rev-vdW-DF2 run on HI on the methylcyclopentadienyl-modified Ru(0001) slab (initial MeCp surface density 1.9 per nm²), 1.59 nm² surface supercell finished: minimum bond length from adsorbed-species iodine to surface ruthenium = 2.71 Å, intra-adsorbate I–H bond length = 1.79 Å